First-principles data

According to HISS, an atomically thin sheet of CrSCl (180°-twisted bilayer, Cl-on-Cr stacking) has a calculated band gap of 2.8 eV.
At the DFT-PBEsol level, Ti4Fe3Ir (space group P4/mmm) shows an E<sub>f</sub> of -0.6 eV atom⁻¹.
At the PET-MAD-S 1.6 (machine-learned potential) level, Ba2La2Cu2Se3S3 (space group P-1) (2 + 2 superlattice) shows a V/N of 28 Å³/atom.
At the SOGGA level, MgHgS<sub>2</sub> (space group I-42d) shows a V/N of 24 Å³/atom.
At the HSE06+D3(BJ) level, a sheet of Ti2PSe2 shows an electron work function of 5.3 eV.
According to DFT-PBEsol, Cu2InAlS2TeSe (space group P1) (3 + 3 superlattice) has an E<sub>f</sub> of -0.5 eV atom⁻¹.
At the DFT-r2SCAN level, PtAuAl (space group Cmme) (superlattice with 2/2 periodicity) shows a mean Pt–neighbor distance (14 nearest neighbors) of 2.924 Å.
According to PET-OMat-S (machine-learned potential), VPd<sub>2</sub>Pt<sub>2</sub> (space group P4/m) (superlattice with 1/1 periodicity) has an E<sub>f</sub> of -0.3 eV atom⁻¹.